Computed values

5-atom Mn cluster on bare distorted cubic TaN(100), unreacted on the surface by r2SCAN+rVV10 (remark: this method missed its lab check; the slab's magnetism may be an artefact; a soft, vacancy-free slab, unlike the real crystal) => energy of the heaped or upright form less the flat-lying form -0.22 eV
a 6-atom Ti cluster on bare TiN(100), unreacted with the surface by PBEsol (remark: the same calculation in r2SCAN+rVV10 missed its lab check; a larger cell may hold a lower, longer shape; its magnetic state differs between methods) => energy of the heaped or upright form less the flat-lying form 1.08 eV